DFT results

When Co7Si6O12Cl14 [P3] is calculated with r²SCAN+U+rVV10, the average volume per atom is 17.9 A^3/atom.
When the beryllium gallium hafnium nitride BeGaHfN3 [Cc] is calculated with r²SCAN, for one domain at 0 K, the absolute value of the piezoelectric charge constant d33 along the c axis is 17.0 pC/N.
We ran r2SCAN on RuGaAl [P4/nmm] and found that its G-modulus is 124 GPa and its Young's modulus (Y) is 304 GPa.
When the (001) surface of Pd2Cu11Zn7 [P4/mmm] is calculated with r2SCAN, the γ_surf is 1.33 J m-2.
When PbTiTeO6 [Pna2_1] is calculated with HSE06, the calculated band gap is 2.97 eV.
We ran r²SCAN+rVV10 with independent particles and HSE06's gap, at long wavelengths on Cs2TlAs3P4 [Cc] (gap: HSE06, wavelength: 589, thickness: 500) and found that its static refractive index in the independent-particle approximation is 2.64 and its Δn(ω→0) in the IPA is 0.197.
We ran an optimally tuned hybrid (PBE-based) on the calcium aluminum oxide CaAl2O4 [P6_3mc] and found that its calculated difference between the minimum direct gap and the fundamental gap with the optimally tuned hybrid functional is 0.00 eV, its tuned short-range Hartree–Fock exchange fraction is 37.3 % and its WF spread Ω for the orbital used to tune the hybrid is 4.18 Å².
We ran r²SCAN+rVV10 on the lutetium scandium gold antimonide LuSc5Au6Sb8 [R3m] and found that its average volume per atom is 24.1 A^3/atom.
When the potassium cobalt manganese oxide KCoMn2O6 [P-31m] (temperature: 300) is calculated with r²SCAN+U (remark: without scattering by spins), the maximum directional κL at room temperature from the r2SCAN+U phonon Boltzmann transport equation is 35.30 W/m·K, the average lattice thermal conductivity of the isotopically pure crystal at room temperature (BTE, r2SCAN+U) is 24.28 W/m·K, the a-axis lattice thermal conductivity κ_lat at room temperature (r2SCAN+U, phonon BTE) is 35.30 W/m·K, the b-axis lattice thermal conductivity κl at room temperature from Boltzmann transport theory at the r²SCAN+U level is 35.30 W/m·K and the κL along c at room temperature (r2SCAN+U, phonon BTE) is 2.02 W/m·K.
When the sodium molybdenum oxide NaMo2O4 [P-1] is calculated with r2SCAN, the volumetric mass density is 5.34 g cm⁻³, the signed distance to the hull of all other phases (positive above) is -15 meV atom⁻¹ and the energy of cohesion is 5.43 eV/atom.
When the ruthenium tungsten telluride RuW2Te4 [P-1] is calculated with r²SCAN+rVV10, the E_f is -0.21 eV/atom.
When V3(O2)F13 [P-1] is calculated with r²SCAN+U+rVV10, the G-modulus is 7 GPa and the Young's modulus (Y) is 17 GPa.
We ran r2SCAN on the (001) face of CsSnBi intermetallic [P-4m2] and found that its γ_surf is 0.17 J m-2.
We ran r2SCAN on the lithium nickel oxide LiNi6O7 [C2/m] and found that its calculated band gap is 0.00 eV.
When the aluminum chloride AlCl3 [Fddd] is calculated with r²SCAN, harmonic, the lowest zone-centre optical mode frequency calculated with r2SCAN (negative if imaginary) is 56 1/cm, the highest q = 0 phonon frequency from the analytic part of the r2SCAN dynamical matrix is 432 1/cm, the DFT (r2SCAN) frequency of the lowest-lying period-doubling lattice mode (imaginary taken as negative) is 29 1/cm, the r2SCAN most negative phonon frequency (0 if no imaginary modes) is 0 1/cm, the max. phonon freq. (r2SCAN) is 474 1/cm and the first moment of the normalized r2SCAN phonon density of states is 228 1/cm.
When ZnGa2SiN4 [I-42m] (temperature: 300) is calculated with Boltzmann equation in r²SCAN+rVV10, the average lattice thermal conductivity at room temperature (r2SCAN+rVV10) is 79.0 W/m·K, the 300 K lattice thermal conductivity (LTC) in the lowest-κ direction from r2SCAN Boltzmann transport calculations is 78.55 W/m·K, the ratio of κL in the most conductive direction to that in the least conductive at room temperature (Boltzmann transport, r²SCAN) is 1.01, the average relative linewidth ⟨Γ/ω⟩ at room temperature from the r2SCAN phonon Boltzmann equation is 0.48 % and the coherence fraction κC/(κP + κC) at room temperature from r2SCAN BTE calculations is 0.18 %.
We ran r2SCAN on the (110) face of Be2Mn2Al3Rh5Se16 [P2] and found that its γ_surf is 0.63 J m-2.
When delafossite CuGaO2 [R-3m] (temperature: 300, mass of: O, mass: 4.0) is calculated with Boltzmann equation in the hybrid HSE06, with O's mass set to 4, the HSE06 Boltzmann-transport mean phonon thermal conductivity at room temperature with mass substitution on one element is 48.98 W/m·K, the largest eigenvalue of the κl tensor at room temperature (Peierls–Boltzmann equation, HSE06, mass of one species rescaled) is 73.47 W/m·K, the lattice thermal conductivity along the least conductive direction at room temperature (BTE, HSE06, atomic mass of one element changed) is 36.74 W/m·K, the ratio of maximum to minimum directional lattice thermal conductivity at room temperature from the Boltzmann transport equation with HSE06 and a modified atomic mass for one element is 2.00, the HSE06-BTE mean phonon thermal conductivity κph at room temperature with no isotope disorder and the mass of one element substituted is 51.45 W/m·K and the phonon ⟨Γ/ω⟩ at room temperature (HSE06, BTE, modified mass for one element) is 1.02 %.
We ran r²SCAN, of the electrons alone, at long wavelengths on BaZnSiS4 [Ama2] and found that its refractive index anisotropy (Δn) is 0.147 and its refr. index is 2.127.
When Ni3Ga2SbO8 [R-3m] (double counting: following, bands: r2scan, kelvin: 600, wavelength: 5000) is calculated with r²SCAN+DMFT at 600 K with no U on the anions, paramagnetic, the lowest plasmon energy (DMFT, best-conducting or mean polarization) is 1.19 eV.
We ran r2SCAN on the (011) face of HfZrCu intermetallic [Fmmm] and found that its work function φ is 3.74 eV.
When CuMgCdInTe4 [I-4] is calculated with HSE06 with spin-orbit coupling, the calculated band gap is 1.34 eV.
When K3TaSeS3 [R3m] is calculated with r²SCAN+rVV10, the E_f is -1.42 eV/atom.
When Ag2HgZn2 [R-3m] is calculated with r²SCAN+rVV10, the volumetric mass density is 10.81 g cm⁻³, the signed distance to the hull of all other phases (positive above) is 60 meV atom⁻¹, the energy of cohesion is 2.07 eV/atom and the N(EF) is 0.25 per eV per atom.
We ran r²SCAN+rVV10 on the tantalum carbide TaC [P6_3/mmc] and found that its volumetric mass density is 14.18 g cm⁻³, its signed distance to the hull of all other phases (positive above) is 53 meV atom⁻¹, its energy of cohesion is 8.69 eV/atom and its N(EF) is 0.20 per eV per atom. As measured, TaC (NaCl-type, Fm-3m) has a cohesive energy of 8.485 eV per atom. As measured, TaC (cubic, Fm-3m) has a density of 14.5 g/cm³ (293 K).
When TaSi2P4 [P-3m1] is calculated with r²SCAN+D4, the bulk modulus B0 is 54 GPa.
When ordered Ga0.25Al0.75N [R3m] is calculated with r2SCAN, the E_f is -1.36 eV/atom.
When the manganese titanium oxide MnTiO4 [Cmmm] is calculated with r2SCAN (remark: without LO-TO splitting), the ω_max(Γ) is 805 1/cm.
We ran r2SCAN on Th3P4-type Ti3N4 and found that its G-modulus is 51 GPa and its Young's modulus (Y) is 139 GPa.
We ran HSE06 on ordered Mg0.5Zn0.5S [P-4m2] and found that its average volume per atom is 21.4 A^3/atom.
When the aluminum germanide AlGe [P-1] is calculated with time-dependent r²SCAN, the main peak position of the TDDFT energy-loss function is 15.1 eV.
When La3Ag3Bi4 [I-43d] is calculated with HSE06, the E_f is -0.78 eV/atom.